Calculated properties

Task: estimate the HSE06 ΔSCF on r2SCAN geometries result for a Ga atom (with a share of the trapped electrons; neighbours O at 1.83, 1.88 and 1.90 Å; nearest metal In at 2.95 Å; 2.68 Å from the defect) at an O vacancy holding one H (charge -1; as H on metal; the missing O was bonded to 4 In; nearest metals In at 2.1 Å, In at 2.2 Å, In at 2.3 Å, In at 2.4 Å and Ga at 2.7 Å) in amorphous indium gallium oxide with an atomic In:Ga ratio of 2:1 (remark: not checked against measurements; a learned potential made the glass; it may ionize in a larger cell; metals trap two of the electrons, and in HSE06 such forms are almost never as stable as charge +1; without the cell's charged background, about 0.2 eV higher per unit of positive charge).
Answer: core-level Ga 2p binding-energy shift (relative to its element's mean in the defect-free film) -0.98 eV